First-principles data

We ran DFT-HSE06 on AcSr2KTe4 in P2/m and found that its theoretical smallest valence-to-conduction band separation at the same k-point is 1.83 eV, its theoretical Eg (with SOC) is 1.56 eV and its theoretical minimum direct band gap with spin-orbit coupling is 1.56 eV.